First-principles data

Within r2SCAN meta-GGA, Cu3FeS4 in P-43m, No. 215 is found to have a field gradient Vzz (Cu) of -1.40 ×10²¹ V/m², a field gradient's asymmetry (Cu) of 0.00, a quadrupole coupling size (Cu) of 7.46 MHz, a highest NQR line (Cu) of 3.73 MHz, a field gradient Vzz (Fe) of 0.00 ×10²¹ V/m² and a field gradient Vzz (S) of 1.82 ×10²¹ V/m².
LiCe2CuO2Se2 in P-4m2, No. 115 was studied in r2SCAN shifted to the HSE06 gap, where its refractive index at 589 nm (across c) equals 2.36 and its refractive index at 589 nm (along c) equals 2.29.
Within r2SCAN+U, Cr2SnGeO8 in C2/m, No. 12 is found to have a mean Bader basin volume (Cr) of 6.9 Å³, a mean Bader basin volume (Sn) of 9.5 Å³, a mean Bader basin volume (Ge) of 6.1 Å³ and a mean Bader basin volume (O) of 11.5 Å³.
Within r2SCAN meta-GGA, Cr5Rh6Ge in Immm, No. 71 is found to have a mean Bader basin volume (Cr) of 10.3 Å³, a mean Bader basin volume (Rh) of 16.6 Å³ and a mean Bader basin volume (Ge) of 12.2 Å³.
Within r2SCAN meta-GGA, Yb2LuBiO6 in P21/c is found to have an electrons per atom (filled shells, Yb 5d) of 1.1, a band centre from the valence band top (filled shells, Yb 5d) of -3.53 eV, an electrons per atom (filled shells, Yb 4f) of 13.1, a band centre from the valence band top (filled shells, Yb 4f) of -1.80 eV, an electrons per atom (filled shells, Lu 5d) of 1.2 and a band centre from the valence band top (filled shells, Lu 5d) of -3.39 eV.
Zr2NiAs in P21/m was studied in r2SCAN meta-GGA, where its interband ε2 (0.5 eV) equals 65, its interband ε2 (0.75 eV) equals 44, its interband ε2 (1 eV) equals 28, its interband ε2 (1.25 eV) equals 18, its interband ε2 (1.5 eV) equals 17 and its interband ε2 (2 eV) equals 15.
GdCoSi3 in I4mm, No. 107 was studied in r2SCAN meta-GGA, where its field gradient Vzz (Gd) equals 4.09 ×10²¹ V/m², its field gradient's asymmetry (Gd) equals 0.00, its quadrupole coupling size (Gd) equals 125 MHz, its highest NQR line (Gd) equals 62.7 MHz, its field gradient Vzz (Co) equals -1.78 ×10²¹ V/m² and its field gradient's asymmetry (Co) equals 0.00.
Within r2SCAN meta-GGA, LaCoGe2 in Cmcm, No. 63 (remark: metallic, and in good metals electrons carry most of the heat) is found to have a bulk over shear modulus of 1.73, a longitudinal sound speed of 4.75 km/s, a transverse sound speed of 2.71 km/s, a mean sound speed of 3.02 km/s, a Debye temperature of 334 K and a minimum lattice thermal conductivity of 0.78 W/(m K).
Sn-119 Moessbauer spectrometry of Sc4SnGeC2 in P-6m2, No. 187 was studied in r2SCAN meta-GGA, where its isomer shift against CaSnO3 or SnO2 (Sn) equals 2.24 mm/s, its quadrupole splitting (Sn) equals 3.15 mm/s, its field gradient Vzz (Sn) equals -37.9 ×10²¹ V/m² and its field gradient's asymmetry (Sn) equals 0.00.
Within HSE06 hybrid DFT, CuSe2Br6 in P-1 is found to have a calculated least direct gap of 1.55 eV.
Sr2InAlS5 in Cmc2_1, No. 36 was studied in r2SCAN shifted to the HSE06 gap, where its onset of direct absorption at 1 per μm equals 3.14 eV, its calculated onset above band gap equals 0.12 eV, its onset of direct absorption at 10 per μm equals 3.75 eV, its direct absorption at 589 nm equals 0.00 per μm and its efficiency of an ideal solar cell 0.5 μm thick by direct absorption equals 3.2 %.
Within r2SCAN meta-GGA, Sc3CoAl5 in Amm2, No. 38 is found to have a mean Bader basin volume (Sc) of 12.3 Å³, a mean Bader basin volume (Co) of 29.5 Å³ and a mean Bader basin volume (Al) of 18.4 Å³.
TiV2Ga3 in Cmmm was studied in r2SCAN meta-GGA, where its shear modulus equals 78.0 GPa, its Young's modulus equals 193 GPa, its Poisson ratio equals 0.24, its density equals 6.77 g/cm³, its hydrostatic bulk modulus equals 121 GPa and its universal anisotropy index equals 0.94.
Within r2SCAN+rVV10, PtS2Cl2 in C2/m, No. 12 is found to have a bulk modulus of 40 GPa.
The 193Ir Mössbauer spectrum of Ta2V3Ir in P63/mmc was studied in r2SCAN meta-GGA, where its isomer shift against Ir metal (Ir) equals 2.15 mm/s.
Au3SnBi3 in R-3 was studied in r2SCAN+rVV10, where its mean Bader charge (Au) equals -0.69 e, its mean Bader charge (Sn) equals 0.67 e and its mean Bader charge (Bi) equals 0.47 e.
CrFeNi6 in P4/mmm, No. 123 was studied in r2SCAN meta-GGA, where its magnetisation equals 1.28 T and its spin polarisation at Fermi level equals 33 %.
Within r2SCAN meta-GGA, Ti2MnSi3 in P6_3/mmc, No. 194 is found to have a shear modulus of 113 GPa, a Young's modulus of 277 GPa, a Poisson ratio of 0.22, a density of 4.98 g/cm³, a hydrostatic bulk modulus of 168 GPa and a universal anisotropy index of 0.06.
Within r2SCAN meta-GGA, Ir2Al5 in Cccm is found to have a mean Bader basin volume (Ir) of 35.5 Å³ and a mean Bader basin volume (Al) of 6.7 Å³.
Within r2SCAN meta-GGA, HfTi3Sb2 in I4mm, No. 107 is found to have a unscreened plasma energy of free electrons of 3.30 eV, a least unscreened plasma energy over polarisations of 2.32 eV, a lowest plasmon of 17.64 eV, a plasmonic quality −ε1/ε2 at 633 nm of 0.08, a sunlight absorbed by an opaque piece of 46 % and a daylight through a 10 nm film of 33 %.
Within r2SCAN meta-GGA, Sr6AgZn2 in C2/m, No. 12 is found to have a calculated band gap of 0.00 eV.
RbK3In2Cl6 in C2/m, No. 12 was studied in r2SCAN+rVV10, where its field gradient Vzz (Rb) equals -1.02 ×10²¹ V/m², its field gradient's asymmetry (Rb) equals 0.54, its quadrupole coupling size (Rb) equals 3.30 MHz, its highest NQR line (Rb) equals 1.73 MHz, its field gradient Vzz (In) equals -0.59 ×10²¹ V/m² and its field gradient's asymmetry (In) equals 0.12.
BiRhTiO6 in P312 was studied in r2SCAN meta-GGA (remark: metallic, and in good metals electrons carry most of the heat), where its bulk over shear modulus equals 1.47, its longitudinal sound speed equals 5.41 km/s, its transverse sound speed equals 3.23 km/s, its mean sound speed equals 3.58 km/s, its Debye temperature equals 469 K and its minimum lattice thermal conductivity equals 1.3 W/(m K).
Zr12In3Sb in Pmmm, No. 47 was studied in r2SCAN meta-GGA, where its states at the Fermi level per eV per atom of its element (Zr 4d) equals 1.07, its states at the Fermi level per eV per atom of its element (In 5s) equals 0.034, its states at the Fermi level per eV per atom of its element (In 5p) equals 0.30, its states at the Fermi level per eV per atom of its element (Sb 5s) equals 0.032 and its states at the Fermi level per eV per atom of its element (Sb 5p) equals 0.25.
Within r2SCAN meta-GGA, K3Pd2O4 in Cmcm, No. 63 is found to have a site moments (O) of 0.12 μB.
Within r2SCAN meta-GGA, LaScNi2Ge2 in P-3m1, No. 164 (remark: metallic, and in good metals electrons carry most of the heat) is found to have a bulk over shear modulus of 1.73, a longitudinal sound speed of 5.35 km/s, a transverse sound speed of 3.05 km/s, a mean sound speed of 3.39 km/s, a Debye temperature of 385 K and a minimum lattice thermal conductivity of 0.92 W/(m K).
Sr2ScO3I in P4/nmm, No. 129 was studied in r2SCAN+rVV10, where its mean Bader charge (Sr) equals 1.56 e, its mean Bader charge (Sc) equals 2.00 e, its mean Bader charge (O) equals -1.46 e and its mean Bader charge (I) equals -0.76 e.
Within r2SCAN+rVV10, Sb-121 Moessbauer spectrometry of Ba2SrSbN in P4/mmm, No. 123 is found to have an isomer shift against InSb (Sb) of 1.31 mm/s, a quadrupole coupling (Sb) of 3.58 mm/s, a field gradient Vzz (Sb) of -8.16 ×10²¹ V/m² and a field gradient's asymmetry (Sb) of 0.00.
Within r2SCAN+rVV10, LiSbOS in Pca2_1, No. 29 is found to have a field gradient Vzz (Li) of 0.31 ×10²¹ V/m², a field gradient's asymmetry (Li) of 0.10, a quadrupole coupling size (Li) of 0.302 MHz, a highest NQR line (Li) of 0.151 MHz, a field gradient Vzz (Sb) of -33.9 ×10²¹ V/m² and a field gradient's asymmetry (Sb) of 0.42.
Zr3SnCN in P-3m1 was studied in r2SCAN meta-GGA, where its nearest neighbours (Zr–C) equals 2.26 Å, its nearest neighbours (Zr–N) equals 2.30 Å and its nearest neighbours (Zr–Sn) equals 3.07 Å.
Ni9Ga2Sn in P4/mmm was studied in r2SCAN meta-GGA, where its reflectance (450 nm) equals 59 %, its reflectance (550 nm) equals 69 %, its reflectance (633 nm) equals 68 % and its reflectance (650 nm) equals 68 %.
PaAgSbN in P4/nmm, No. 129 was studied in r2SCAN meta-GGA, where its interband ε2 (3 eV) equals 10 and its interband ε2 (5 eV) equals 8.6.